| formula | space group | case | functional | calculated band gap [eV] |
|---|---|---|---|---|
| CrRh₄ | No. 139 | - | MS-B86bl | 0.0 |
| ordered W₀.₅Mo₀.₅Si | No. 99 | - | HSE06 hybrid DFT | 0.0 |
| Sr₂Sc₂O₅ | No. 12 | external pressure of 5 GPa | B1WC | 4.7 |
| Cd₃ZnSeTe₃ | No. 160 | - | HSE06 hybrid DFT | 1.3 |
| CaIr₂SiPb | No. 107 | in the unit cell of CaIr₂SiGe | HSE06 hybrid DFT | 0.0 |
| Cs₅HBr₃F | No. 8 | - | PBEsol+D3(BJ) | 3.5 |
| InBiTe₂ | No. 160 | - | HSE06 hybrid DFT | 0.6 |
| TiVGe | Pmm2 | - | HSE06 hybrid DFT | 0.0 |